Calculated properties

Task: estimate the r2SCAN on HSE06 geometries result for Mn on Al's site in wurtzite AlN (P63mc) (charge 0, spin 2, about C3v symmetry, nucleus: N with 3 Al at 1.86 to 1.89 Å and 1 Mn at 1.99 Å, 1.99 Å from the atom with the most spin, mean of 3 alike).
Answer: quadrupole coupling eQVzz/h of ¹⁴N 0.61 MHz and net spin on the atom (in its Voronoi cell) 0.081 electrons